Q: What does r2SCAN with HSE06 band edges give for a Ca_Na center in orthorhombic Na2PdO2 (Immm) (remark: further charges may be stable)?
A: The ε(+1/0) − Ev is 1.93 eV and the Ec − ε(+1/0) is 1.18 eV.

Task: estimate the HSE result for Ga on Mg's site next to N on O's site in MgO (Fm-3m).
Answer: magnetic moment (q = +2) 2 Bohr magnetons, magnetic moment (q = +1) 1 Bohr magnetons, magnetic moment (q = 0) 0 Bohr magnetons and magnetic moment (q = -2) 0 Bohr magnetons

Task: estimate the r2SCAN with HSE06 band edges result for La on Ca's site in LiCa7Ge3H3 (Pnma) (site 8d at 0.09 0.11 0.94, in the growth that favours it most).
Answer: defect formation energy E^f for a mid-gap Fermi level 0.16 eV

Q: What does HSE give for a (010) slab of triclinic lithium perrhenate (LiReO4) (P-1) (half a layer of O termination above LiO (out of Li2ReO2), Re, O and O, from the bulk band edges)?
A: The valence band maximum below the vacuum level is 9.26 eV.

Task: estimate the r²SCAN result for a (001) slab of monoclinic Na2PdF4 (P21/c) (F termination above Na, from the bulk band edges).
Answer: EA 3.50 eV

Q: What does r2SCAN+U give for triclinic FeB2O4 (P-1)?
A: The mean atomic volume is 8.1 A^3/atom.

Task: estimate the RPA+ on HSE06's orbitals result for interstitial argon (Ar_i) diffusion in ordered Hf0.5Zr0.5O2 (ordered ferroelectric, neutral charge state) (remark: r2SCAN's barrier changed by -0.35 eV from the smaller supercell to the larger, so it may not be converged in the cell's size; r2SCAN's value in the smaller cell, where this and the later corrections are taken, differs from the larger cell's by 0.34 eV; this method missed its lab check).
Answer: migration barrier along [0 0 1] 1.54 eV

Q: What does r2SCAN with HSE06 band edges give for a Mg_Ga center in orthorhombic calcium thiogallate (CaGa2S4) (Fddd) (32h site at (0.09, 0.3, 0.25)) (remark: further charges may be stable)?
A: The ε(0/−1) − Ev is 0.65 eV and the Ec − ε(0/−1) is 3.30 eV.

Q: What does r²SCAN give for a (100) slab of C1b MnNiSb (half a layer of Ni termination above MnSb)?
A: The work function Φ is 4.07 eV.

Task: estimate the r2SCAN with HSE06 band edges result for an Al_Ti center in cubic titanium orthosilicate (TiSiO4) (F-43m) (remark: further charges may be stable).
Answer: zero-phonon line energy E_ZPL for capture of an electron by the defect with charge 0 3.73 eV, relaxation energy for electron capture in charge state 0 1.23 eV, mean phonon energy ħω for electron capture at q = 0 92 meV, lower bound on the Huang–Rhys factor S for electron capture in charge state 0 13.3, classical electron capture barrier ΔEb (initial charge 0) 1.27 eV and PL peak position for radiative electron capture by the 0 charge state 2.50 eV

Q: What does HSE give for the V_N-O_N complex in beta-silicon nitride (remark: O_N–v_N(-2) has rearranged away from the named sites)?
A: The ε(−1/−2) − Ev is 4.21 eV and the Ec − ε(−1/−2) is 1.56 eV.

Q: What does HSE give for a Cr_Sn center in ilmenite-type calcium tin oxide?
A: The ε(+2/+1) − Ev is 0.59 eV, the Ec − ε(+2/+1) is 4.21 eV, the ε(+1/0) − Ev is 1.40 eV, the Ec − ε(+1/0) is 3.39 eV, the ε(0/−1) − Ev is 2.55 eV and the Ec − ε(0/−1) is 2.25 eV.

Q: What does r2SCAN+rVV10 with HSE06 band edges give for F on Se's site in La3ZnGaSe7 (P63) (site 6c at 0.09 0.57 0.73, in the growth that favours it most)?
A: The defect formation energy E^f for a mid-gap Fermi level is 1.53 eV.

Task: estimate the r²SCAN result for a (100) slab of cubic Laves phase SrPd2 (Fd-3m) (half a layer of Sr termination above 2 Pd).
Answer: work function Φ 3.05 eV

Task: estimate the r²SCAN result for a V_Au[0] center in tetragonal Ca5Au3 (I4/mcm) (8h site at (0.37, 0.87, 0), Au-rich conditions).
Answer: formation enthalpy 2.06 eV

Q: What does r²SCAN give for a (001) slab of monoclinic BaMg3Ge2 (C2/m) (Mg termination above Ge)?
A: The work function Φ is 3.95 eV.

Q: What does r2SCAN with HSE06 band edges give for a V_H center in tetragonal sodium tetrahydroborate (NaBH4) (P42/nmc) (in equilibrium with the host's decomposition products)?
A: The formation energy in the +1 charge state with the Fermi level at the valence band maximum is -2.63 eV and the formation energy in the 0 charge state with the Fermi level at the valence band maximum is 1.39 eV.

Q: What does HSE give for a V_Sn center in tetragonal Ba13Sn8Si6As22 (I-42m)?
A: The ε(+2/+1) − Ev is 0.25 eV, the Ec − ε(+2/+1) is 0.93 eV, the ε(+1/0) − Ev is 0.25 eV, the Ec − ε(+1/0) is 0.93 eV, the ε(0/−2) − Ev is 0.74 eV and the Ec − ε(0/−2) is 0.43 eV.

Task: estimate the r²SCAN result for NaCl-type erbium phosphide.
Answer: dNN(Er–P) 2.80 Å

Task: estimate the r2SCAN with HSE06 band edges result for Al on Sb's site in SrAl2Sb2O7 (R32) (in the growth that favours it most) (remark: further charges may be stable).
Answer: defect formation energy E^f for a mid-gap Fermi level 1.55 eV

Q: What does r²SCAN give for the (001) surface of sillimanite (Al2SiO5) (Pnma) (ending in AlSiO2 over 2 O, from the bulk band edges)?
A: The EA is 2.89 eV.

Q: What does r²SCAN give for a (101) slab of monoclinic CdSbS2Br (C2/m) (S termination above S and Br)?
A: The change in distance of the outermost S atoms from the slab midplane on relaxation is -0.01 Å.

Q: What does r²SCAN give for a random alloy of SnxIr1−xO2 (x = 0.25) (P42/mnm) (remark: Its Ir was calculated without spin, though such an ion may have a moment. In our three tests the state with spin was the lower, so these values may be a wrong state's)?
A: The mean atomic volume is 11.0 A^3/atom.

Task: estimate the r2SCAN+rVV10 result for a (001) slab of orthorhombic ordered In0.5Al0.5Cl2 (Pnma) (2 Cl termination above In, Al and Cl).
Answer: change in distance of the outermost Cl atoms from the slab midplane on relaxation -0.13 Å

Task: estimate the r2SCAN with HSE06 band edges result for a Cl_O center in monoclinic lithium orthoniobate (Li3NbO4) (P2/c) (4g site at (0.26, 0.14, 0.02)) (remark: further charges may be stable).
Answer: unpaired electron number in the q = +1 state 0.00, unpaired electron number in the q = 0 state 1 and unpaired electron number in the q = -1 state 0.00

Task: estimate the PBE0 result for S on N's site in wurtzite AlN (P63mc) (remark: at or just beyond a band edge in HSE06).
Answer: ε(0/−1) − Ev 6.09 eV and Ec − ε(0/−1) 0.24 eV

Task: estimate the HSE result for the (001) surface of CuTe2I (P21/c) (ending in I over 2 Te, from the bulk band edges).
Answer: EA 4.29 eV

Task: estimate the r²SCAN result for a (110) slab of chalcopyrite copper aluminum sulfide (I-42d) (CuAlS2 termination above CuAlS2, from the bulk band edges).
Answer: EA 3.32 eV

Q: What does r2SCAN+rVV10 give for monoclinic LiInCl4 (C2/m)?
A: The dNN(In–Cl) is 2.44 Å and the dNN(Li–Cl) is 2.55 Å.

Q: What does DD-RSH-CAM give for an In_Cd center in monoclinic Cu2CdGeTeSe3 (Cm) (remark: further charges may be stable)?
A: The ε(+1/0) − Ev is 1.06 eV and the Ec − ε(+1/0) is 0.00 eV.

Q: What does HSE give for a N_O center in tetragonal Ba3Hf2O7 (I4/mmm) (8g site at (0, 0.5, 0.1))?
A: The ε(+3/+2) − Ev is 0.91 eV, the Ec − ε(+3/+2) is 4.27 eV, the ε(+2/0) − Ev is 1.53 eV, the Ec − ε(+2/0) is 3.65 eV, the ε(0/−1) − Ev is 2.02 eV and the Ec − ε(0/−1) is 3.17 eV.

Q: What does HSE give for an O_i center in trigonal potassium tellurite (K2TeO3) (P-3) (remark: further charges may be stable)?
A: The ε(0/−1) − Ev is 3.22 eV, the Ec − ε(0/−1) is 1.54 eV, the ε(−1/−2) − Ev is 3.28 eV and the Ec − ε(−1/−2) is 1.48 eV.